Calculated properties

alpha-aluminium oxide (#167), Y_Al-Zn_Al complex, charge 0, spin 1/2, about C1 symmetry, nucleus: Al with 6 O at 1.82 to 1.98 Å, 1.98 Å from the atom with the most spin
functional: HSE
remark: the isotropic part lacks core polarization
aluminum-27 A-tensor principal value closest to zero: -11.9 MHz
principal ²⁷Al hyperfine coupling of second-largest magnitude: -13.5 MHz
principal ²⁷Al hyperfine coupling of largest magnitude: -14.2 MHz

CO* → C* + O* on CO-precovered Ir(111) (7.8 CO/nm²), surface cell area 1.03 nm²
functional: harmonic transition-state theory on RPBE//rev-vdW-DF2
remark: the layer rearranges into a higher form than its reference, and a lower one may exist
log10 k_fwd (s⁻¹) at 200 °C: -25.8
log10 k_fwd (s⁻¹) at 300 °C: -19.2
log10 k_fwd (s⁻¹) at 400 °C: -14.5
log10 of the backward rate constant in site⁻¹ s⁻¹ at 300 °C and unit coverages: -2.7
log10 of the probability of reaction per impinging gas molecule at 300 °C, provided the layer does not block it: -27.5

polar o-HfO₂ with 12.5% of the cations replaced by Sc and 3.12% of the O sites left vacant as compensation, (111) layer under equibiaxial strain of +2%, one Hf₂₈Sc₄O₆₂ special quasi-random cell, domain-wall-free polarization reversal through the tetragonal phase
functional: r2SCAN+rVV10
remark: the tetragonal structure is distorted
volume per cation site at the transition state: 33.61 Å3
theoretical energy gap (at the transition state): 4.6 eV

monoclinic (P21/c) ZrO2 with Al on 12.5% of the cation sites and Mo on 6.25% of the cation sites, stress-free, one quasi-random Zr26Al4Mo2O64 cell
functional: HSE06 on r2SCAN+rVV10 geometries
remark: not checked against measurements; the monoclinic phase is strongly distorted
theoretical energy gap (counting any defect levels): 3.3 eV